Calculations on O interstitial at the Si-core 90° Shockley partial dislocation in silicon carbide [F-43m] (Burgers vector 1/6⟨112⟩, line along ⟨110⟩, glide plane (111), core structure: glide set, with the double-period reconstruction, one defect per 12.3 Å of line) with r2SCAN (remark: this method missed its lab check in Si) yield a binding energy to the dislocation (positive = attractive) at a Fermi level 0.52 eV above the VBM of 3.83 eV and a binding energy to the dislocation (positive = attractive) at a Fermi level 1.72 eV above the VBM of 3.60 eV.
Calculations on Ca on an interstitial site at the Frank sessile partial dislocation of interstitial type in silicon [Fd-3m] (Burgers vector 1/3⟨111⟩, line along ⟨110⟩, fault plane (111), core structure: 5/7 ring, with every atom fourfold, one defect per 15.4 Å of line) with HSE06 on r2SCAN geometries (remark: the same calculation in r2SCAN missed its lab check) yield a segregation energy to the dislocation for charge state +2, sign chosen so that positive means attraction of 1.89 eV and a segregation energy to the dislocation for charge state +1, sign chosen so that positive means attraction of 2.23 eV.